Calculated properties

When the point defect V_Ti^{0} in Ti6Rh7Al16 (Fm-3m, no. 225) (29-atom cell, from the pure elements) is calculated with hybrid DFT (HSE06) (remark: doubtful: it includes the strain energy of another functional's geometry), the E_f is 3.02 eV.
We ran r2SCAN+rVV10 on CdSnWO6 (P42nm) and found that its ΔEf is -1.96 eV atom⁻¹.
When In2GaAl2As5 (C2, no. 5) is calculated with hybrid DFT (HSE06), the calculated energy band gap is 1.53 eV.
We ran hybrid DFT (HSE06) on YPt2Ga (P6_3/mmc, no. 194) (remark: doubtful: it includes the strain energy of another functional's geometry) and found that its ΔEf is -1.22 eV atom⁻¹.
We ran SOGGA on LuLi5 (C2/m, no. 12) and found that its volume is 21.0 Å3/atom.
We ran DFT (PBEsol) on ScAgZrS4 (Imma) and found that its hole conductivity effective mass (directional harmonic mean) is 0.318 m_0.
We ran MACE-MPA-0 (machine-learned potential) on the point defect Se_P (site 1 of 4) in ordered InP0.5As0.5 (Cm, no. 8) (1 in 8) and found that its substitutional energy is -0.30 eV.
When the point defect Pd_Pt in YbPtBi (F-43m, no. 216) (1 in 16) is calculated with SOGGA11, the N(E) within ~0.4 eV of EF is 0.557 states/eV per atom.